Calculated properties

At the r2SCAN meta-GGA level, tetragonal Si2B (I4_1/amd) shows a shear modulus of 72 GPa and a Young's modulus of 180 GPa.
At the r2SCAN meta-GGA level, orthorhombic lanthanum pentaphosphate shows a density of 3.21 g/cm³, an energy above competing phases of -30 meV/atom and a cohesive energy of 5.58 eV/atom.
At the r2SCAN meta-GGA level, hexagonal barium monoaluminate (P6_3) shows a shear modulus of 42 GPa and a Young's modulus of 109 GPa.
At the r2SCAN meta-GGA level, rhombohedral NaSn4As3 (R-3m) shows a shear modulus of 24 GPa and a Young's modulus of 59 GPa.